DFT results

PBEsol gives tetragonal tungsten trioxide (WO3) [P4/nmm] (uniaxial strain ∥ [110]: +3%) (remark: doubtful) an E_strain of 27.90 meV atom⁻¹ and a σ (uniaxial, tension positive) of 12.02 GPa.

PET-MAD-S 1.6 (machine-learned potential) gives a sheet of TaSnSe4 (+2% biaxial strain in its plane) an E_strain of 8.244 meV atom⁻¹ and an average in-plane stress σ2D (+ tensile, − compressive) of 1.536 N/m.

PET-OMAD-S+D3(BJ) (machine-learned potential) predicts that trigonal ordered In0.25Ga0.75Te0.25Se0.75 [P3m1] ((0001) biaxial strain, ε = +1.5%) has an E_strain of 3.392 meV atom⁻¹ and a ⟨σ∥⟩ (tension positive) of 1.406 GPa.

PET-OMat-S (machine-learned potential) gives rhombohedral double perovskite Ba2BiTaO6 (uniaxial strain ∥ [0001]: -1%) an E_strain of 0.663 meV atom⁻¹ and a σ (uniaxial, tension positive) of -1.306 GPa.

MACE-MPA-0 (machine-learned potential) gives rhombohedral BiRu2AsO6 [R3] ((0001) biaxial strain, ε = +0.5%) (remark: doubtful: it relaxed to a cell whose proportions differ from the given one's by over 8%) an E_strain of 0.316 meV atom⁻¹ and a ⟨σ∥⟩ (tension positive) of 0.806 GPa.

PET-OMAD-S (machine-learned potential) gives hexagonal BaAlBO3F2 [P-62c] (-1.5% (0001) biaxial strain, out-of-plane dimension fixed) an E_strain of 3.988 meV atom⁻¹ and a ⟨σ∥⟩ (tension positive) of -3.725 GPa.

BKS (force field) predicts that cubic silica (SiO2) [Fd-3m] ((110) biaxial strain, ε = -1%) has an E_strain of 2.870 meV atom⁻¹ and a ⟨σ∥⟩ (tension positive) of -2.720 GPa.

LDA predicts that KRbSn2O3 [R-3m] (-0.8% biaxial strain in the (0001) plane) has an E_strain of 1.196 meV atom⁻¹ and a ⟨σ∥⟩ (tension positive) of -0.941 GPa.

CHGNet 0.3.0 (machine-learned potential) predicts that rhombohedral KO3Br [R3m] ((0001) biaxial strain, ε = -3%) has an E_strain of 3.353 meV atom⁻¹ and a ⟨σ∥⟩ (tension positive) of -1.079 GPa.

PBEsol predicts that rhombohedral ordered AlAs0.75Sb0.25 [R3m] ((10-10) biaxial strain, ε = +3.6%) has an E_strain of 24.64 meV atom⁻¹ and a ⟨σ∥⟩ (tension positive) of 4.332 GPa.

MACE-MPA-0 (machine-learned potential) gives a 2D sheet of HfNbSeSTe2 (uniaxial strain εyy = +2.4%, y in-plane and ⊥ shortest lattice vector) an E_strain of 3.333 meV atom⁻¹ and a uniaxial stress (tension positive) of 1.121 N/m.

PBEsol gives orthorhombic Ba2SrTi3O9 [Amm2] ((001) biaxial strain, ε = -1.6%) an E_strain of 7.862 meV atom⁻¹ and a ⟨σ∥⟩ (tension positive) of -6.231 GPa.